rev-vdW-DF2 run on reaction of adsorbed Al(CH3)2 with adsorbed MoO2Cl2 to form adsorbed Al(CH3)2Cl and MoO2Cl on Mo(111) (remark: this method puts whole depositions too far uphill) finished: reaction energy (each species adsorbed separately) = -0.56 eV
r²SCAN+rVV10 run on Si(111), H-capped at every top Si atom, with I in place of 7.8 H per nm², removal of one surface atom as SiI4(g), in-plane supercell area: 1.15 nm2 (remark: not checked against measurements; an upper bound) finished: removal energy (at the easiest site found, with any ligands taken from the surface) = 5.76 eV
optB88-vdW//rev-vdW-DF2 run on CO2 adsorbed on Ru(0001) precovered with 5.9 CO per nm², 1.02 nm² cell (remark: the same calculation in rev-vdW-DF2 missed its lab check on clean surfaces) finished: adsorption energy (negative if bound) = -0.33 eV, change in adsorption energy from the clean surface (positive if weaker) = 0.13 eV
LAK on r²SCAN geometries run on amorphous multicomponent oxide with In, Ga and Zn cations in a mole ratio of 3:1:1, O atom (bonded to 1 In and 2 Ga; 2.86 Å from the defect) at interstitial H (charge -1; as a hydroxyl; nearest metals Ga at 2.4 Å, Zn at 2.7 Å, Ga at 2.8 Å, Zn at 2.8 Å and Zn at 3.0 Å) (remark: such values missed their lab check; a learned potential made the glass; it may ionize in a larger cell; metals trap two of the electrons, and in HSE06 such forms are almost never as stable as charge +1; includes a lasting rearrangement of the glass) finished: quadrupole coupling C_Q of ¹⁷O = 5.28 MHz